First-principles data

Calculations on the reaction O-H* + SiH3(nBu) → O-SiH2(nBu)* + H2 (SiH3(nBu) = butylsilane) on amorphous SiO2 film surface with an areal OH density of 4.1/nm² (1.45 nm² supercell) with HSE06-D3(BJ)//r²SCAN+rVV10 (remark: r2SCAN+rVV10 missed its lab check on barriers; one patch of a glass that a learned potential made; the slab has a lower form) yield an activation energy E_a referenced to the adsorbed state of 1.62 eV and a ΔE_TS (vs. separated reactants) of 0.78 eV.
With HSE06-D3(BJ)//r²SCAN+rVV10, we obtain for the reaction AsH2C(CH3)3(g) → AsHC(CH3)3* + H* (dissociative adsorption) at two bonded surface atoms (bare Si and bare Si) on hydrogen-passivated silicon (110) surface outside the reaction site (1.25 nm² surface cell) (remark: r2SCAN+rVV10 missed its lab check on barriers) an E_a (relative to the adsorbed state) of 0.64 eV, a relative energy of the transition state (zero = separated reactants) of -0.85 eV and an activation energy of the reverse reaction of 1.58 eV.